Simulation summary

compound  case  functional  remark  result
amorphous InGaO_x (In/Ga = 1/5)  O atom (bonded to 3 Ga; 2.72 Å from the defect) at an O vacancy holding one H (charge +1; as H on metal; the missing O was bonded to 3 Ga; nearest metals Ga at 1.8 Å, Ga at 1.9 Å, Ga at 2.2 Å, Ga at 3.6 Å and Ga at 3.8 Å)  HSE06 on r2SCAN geometries  such values missed their lab check; a learned potential made the glass  quadrupole coupling C_Q of ¹⁷O 4.92 MHz
amorphous GaZnO_x (Ga/Zn = 2/1)  O atom (bonded to 3 Ga; 2.88 Å from the defect) at interstitial H (charge -1; as H on metal; nearest metals Ga at 1.6 Å, Zn at 2.1 Å, Zn at 2.8 Å, Ga at 2.9 Å and Zn at 3.5 Å)  HSE06 on r2SCAN geometries  such values missed their lab check; a learned potential made the glass; usually not the lowest form at this charge; includes a lasting rearrangement of the glass  quadrupole coupling C_Q of ¹⁷O 6.24 MHz
amorphous InGaO_x (In/Ga = 2/1)  O atom (bonded to 2 In and 1 Ga; to 2 In and 2 Ga without the defect; 3.07 Å from the defect) at interstitial H (charge -1; as a hydroxyl; nearest metals Ga at 2.4 Å, In at 2.5 Å, In at 2.7 Å, In at 2.7 Å and In at 2.8 Å)  HSE06 on r2SCAN geometries  such values missed their lab check; a learned potential made the glass; metals trap two of the electrons, and in HSE06 such forms are almost never as stable as charge +1  quadrupole coupling C_Q of ¹⁷O 4.25 MHz
amorphous InGaO_x (In/Ga = 1/1)  O atom (bonded to 2 In and 1 Ga; 3.62 Å from the defect) at an O vacancy holding one H (charge -1; as H on metal; the missing O was bonded to 2 In and 1 Ga; nearest metals Ga at 1.5 Å, In at 1.8 Å, In at 2.3 Å, Ga at 3.0 Å and Ga at 3.3 Å)  HSE06 on r2SCAN geometries  such values missed their lab check; a learned potential made the glass; it may ionize in a larger cell; metals trap two of the electrons, and in HSE06 such forms are almost never as stable as charge +1  quadrupole coupling C_Q of ¹⁷O 4.19 MHz
amorphous InZnO_x (In/Zn = 1/1)  O atom (neighbours Zn at 1.95 Å (which has 4 O), Zn at 1.95 Å (4 O), In at 2.08 Å (6 O), In at 2.53 Å (5 O); 2.95 Å from the defect) at an O vacancy holding one H (charge -1; as H on metal; the missing O was bonded to 1 In and 2 Zn; nearest metals Zn at 1.7 Å, Zn at 1.9 Å, In at 2.1 Å, Zn at 3.3 Å and Zn at 3.5 Å)  LAK on r2SCAN geometries  such values missed their lab check; a learned potential made the glass; it may ionize in a larger cell; metals trap two of the electrons, and in HSE06 such forms are almost never as stable as charge +1  quadrupole coupling C_Q of ¹⁷O 2.41 MHz; field-gradient asymmetry η 0.51
amorphous In-Ga-Zn-O (In:Ga:Zn = 1:3:2)  O atom (bonded to 2 Ga and 1 Zn; 2.87 Å from the defect) at an O vacancy holding two H (charge 0; as two H on metals; the missing O was bonded to 1 Ga and 3 Zn; nearest metals Zn at 1.7 Å, Zn at 2.0 Å, Ga at 2.3 Å, Zn at 2.9 Å and Ga at 3.2 Å)  LAK on r2SCAN geometries  such values missed their lab check; a learned potential made the glass  quadrupole coupling C_Q of ¹⁷O 3.76 MHz
amorphous In-Ga-Zn oxide (In:Ga:Zn = 2:1:3)  O atom (bonded to 2 In and 2 Zn; 2.65 Å from the defect) at an O vacancy (charge +2; the missing O was bonded to 2 Ga and 2 Zn; nearest metals Ga at 2.1 Å, Zn at 2.2 Å, Zn at 2.4 Å, Ga at 2.4 Å and Zn at 3.2 Å)  HSE06 on r2SCAN geometries  such values missed their lab check; a learned potential made the glass  quadrupole coupling C_Q of ¹⁷O 1.36 MHz
amorphous InZnO_x (In/Zn = 5/1)  O atom (bonded to 4 In; 3.48 Å from the defect) at interstitial H (charge -1; as a hydroxyl; nearest metals In at 2.6 Å, In at 2.8 Å, In at 2.8 Å, In at 2.8 Å and In at 2.8 Å)  HSE06 on r2SCAN geometries  such values missed their lab check; a learned potential made the glass; it may ionize in a larger cell; metals trap two of the electrons, and in HSE06 such forms are almost never as stable as charge +1; includes a lasting rearrangement of the glass; the sign means little, as η is near 1  quadrupole coupling C_Q of ¹⁷O -2.07 MHz
In2O3 with an amorphous structure  O atom (bonded to 4 In; 3.76 Å from the defect) at an O vacancy holding two H (charge +2; as one H on metal and a hydroxyl; the missing O was bonded to 3 In; nearest metals In at 2.2 Å, In at 2.3 Å, In at 2.4 Å, In at 3.2 Å and In at 3.2 Å)  r2SCAN  such values missed their lab check; a learned potential made the glass  quadrupole coupling C_Q of ¹⁷O -2.09 MHz; field-gradient asymmetry η 0.68
amorphous InZnO_x (In/Zn = 1/5)  O atom (bonded to 4 Zn; 3.81 Å from the defect) at interstitial H (charge +1; as a hydroxyl; nearest metals Zn at 2.4 Å, Zn at 2.5 Å, Zn at 2.5 Å, Zn at 2.6 Å and In at 2.7 Å)  HSE06 on r2SCAN geometries  such values missed their lab check; a learned potential made the glass  quadrupole coupling C_Q of ¹⁷O 2.88 MHz
amorphous GaZnO_x (Ga/Zn = 1/5)  O atom (bonded to 1 Ga and 2 Zn at 1.81 to 1.92 Å) (the lower in coupling of 2 such), defect-free, quenched sample 6  r2SCAN with semicore states  such values missed their lab check; a learned potential made the glass  quadrupole coupling C_Q of ¹⁷O 4.19 MHz
amorphous In-Ga-Zn oxide (In:Ga:Zn = 10:1:1)  O atom (bonded to 3 In and 1 Zn at 2.02 to 2.33 Å), defect-free, quenched sample 5  r2SCAN with semicore states  such values missed their lab check; a learned potential made the glass  quadrupole coupling C_Q of ¹⁷O 2.21 MHz
amorphous In-Ga-Zn-O (In:Ga:Zn = 1:3:6)  O atom (bonded to 3 Ga; 3.18 Å from the defect) at an O vacancy (charge +2; the missing O was bonded to 1 Ga and 2 Zn; nearest metals Zn at 1.8 Å, Ga at 2.4 Å, Zn at 2.5 Å, Zn at 2.7 Å and Ga at 2.8 Å)  r2SCAN  such values missed their lab check; a learned potential made the glass; includes a lasting rearrangement of the glass  quadrupole coupling C_Q of ¹⁷O 5.30 MHz; field-gradient asymmetry η 0.54
amorphous In-Ga-Zn-O (In:Ga:Zn = 1:4:1)  O atom (bonded to 2 In and 2 Ga; 3.28 Å from the defect) at interstitial H (charge -1; as H on metal; nearest metals Ga at 1.6 Å, Zn at 2.7 Å, Ga at 3.1 Å, Ga at 3.2 Å and Zn at 3.3 Å)  HSE06 on r2SCAN geometries  such values missed their lab check; a learned potential made the glass; usually not the lowest form at this charge  quadrupole coupling C_Q of ¹⁷O -3.16 MHz
Ga2O3 with an amorphous structure  O atom (bonded to 3 Ga; 2.72 Å from the defect) at an O vacancy (charge +2; the missing O was bonded to 2 Ga; nearest metals Ga at 2.5 Å, Ga at 2.9 Å, Ga at 3.2 Å, Ga at 3.4 Å and Ga at 3.6 Å)  r2SCAN  such values missed their lab check; a learned potential made the glass; includes a lasting rearrangement of the glass  quadrupole coupling C_Q of ¹⁷O 6.99 MHz; field-gradient asymmetry η 0.14
amorphous In-Ga oxide (In:Ga = 3:1)  O atom (bonded to 3 In and 1 Ga; 2.88 Å from the defect) at an O vacancy (charge +2; the missing O was bonded to 4 In; nearest metals In at 2.5 Å, In at 2.6 Å, In at 2.7 Å, In at 2.8 Å and Ga at 2.9 Å)  LAK on r2SCAN geometries  such values missed their lab check; a learned potential made the glass; the sign means little, as η is near 1  quadrupole coupling C_Q of ¹⁷O -3.03 MHz
amorphous Ga-Zn oxide (Ga:Zn = 1:2)  O atom (bonded to 2 Ga and 1 Zn; 2.85 Å from the defect) at an O vacancy (charge +2; the missing O was bonded to 1 Ga and 2 Zn; nearest metals Zn at 2.3 Å, Zn at 2.6 Å, Ga at 2.9 Å, Zn at 3.1 Å and Zn at 3.1 Å)  HSE06 on r2SCAN geometries  such values missed their lab check; a learned potential made the glass  quadrupole coupling C_Q of ¹⁷O 4.44 MHz
amorphous GaZnO_x (Ga/Zn = 5/1)  O atom (bonded to 3 Ga; 3.05 Å from the defect) at an O vacancy (charge 0; the missing O was bonded to 3 Ga; nearest metals Ga at 1.6 Å, Ga at 1.7 Å, Ga at 2.3 Å, Ga at 3.2 Å and Ga at 3.3 Å)  r2SCAN  such values missed their lab check; a learned potential made the glass; includes a lasting rearrangement of the glass  quadrupole coupling C_Q of ¹⁷O 6.10 MHz; field-gradient asymmetry η 0.11
amorphous In-Ga-Zn-O (In:Ga:Zn = 5:1:3)  O atom (neighbours Zn at 2.00 Å (which has 4 O), In at 2.11 Å (5 O), Zn at 2.15 Å (4 O), In at 2.22 Å (5 O); 3.76 Å from the defect) at an O vacancy holding one H (charge -1; as H on metal; the missing O was bonded to 2 In and 2 Zn; nearest metals In at 1.6 Å, In at 2.0 Å, Zn at 2.1 Å, Zn at 3.2 Å and Zn at 3.5 Å)  HSE06 on r2SCAN geometries  such values missed their lab check; a learned potential made the glass; metals trap two of the electrons, and in HSE06 such forms are almost never as stable as charge +1  quadrupole coupling C_Q of ¹⁷O 2.88 MHz; field-gradient asymmetry η 0.88
amorphous In-Ga-Zn-O (In:Ga:Zn = 5:1:6)  O atom (bonded to 2 In and 2 Zn; 3.63 Å from the defect) at an O vacancy holding one H (charge +1; as H on metal; the missing O was bonded to 3 In and 1 Zn; nearest metals Zn at 2.0 Å, In at 2.3 Å, In at 2.4 Å, In at 2.8 Å and In at 2.8 Å)  HSE06 on r2SCAN geometries  such values missed their lab check; a learned potential made the glass  quadrupole coupling C_Q of ¹⁷O 2.74 MHz
amorphous InZnO_x (In/Zn = 2/1)  O atom (bonded to 4 In at 2.17 to 2.23 Å), defect-free, quenched sample 3  r2SCAN with semicore states  such values missed their lab check; a learned potential made the glass; the sign means little, as η is near 1  quadrupole coupling C_Q of ¹⁷O 2.25 MHz
amorphous InZnO_x (In/Zn = 1/2)  O atom (bonded to 1 In and 3 Zn; 3.80 Å from the defect) at interstitial H (charge +1; as a hydroxyl; nearest metals Zn at 2.4 Å, Zn at 2.5 Å, In at 2.7 Å, In at 2.7 Å and Zn at 3.0 Å)  HSE06 on r2SCAN geometries  such values missed their lab check; a learned potential made the glass; the sign means little, as η is near 1  quadrupole coupling C_Q of ¹⁷O 2.99 MHz
amorphous In-Ga-Zn oxide (In:Ga:Zn = 4:2:3)  O atom (bonded to 1 In, 1 Ga and 2 Zn; 3.51 Å from the defect) at an O vacancy (charge 0; the missing O was bonded to 2 In and 2 Zn; nearest metals Zn at 1.8 Å, In at 1.9 Å, Zn at 2.1 Å, In at 2.4 Å and Ga at 3.4 Å)  LAK on r2SCAN geometries  such values missed their lab check; a learned potential made the glass; the sign means little, as η is near 1  quadrupole coupling C_Q of ¹⁷O 0.94 MHz
amorphous In-Ga-Zn-O (In:Ga:Zn = 1:1:2)  O atom (neighbours Zn at 1.86 Å (which has 3 O), Ga at 1.87 Å (4 O), Ga at 1.89 Å (4 O); 3.33 Å from the defect) at an O vacancy (charge +2; the missing O was bonded to 2 In and 1 Ga; nearest metals In at 2.3 Å, In at 2.3 Å, Ga at 3.2 Å, Ga at 3.3 Å and Ga at 3.3 Å)  LAK on r2SCAN geometries  such values missed their lab check; a learned potential made the glass; includes a lasting rearrangement of the glass  quadrupole coupling C_Q of ¹⁷O 5.11 MHz; field-gradient asymmetry η 0.51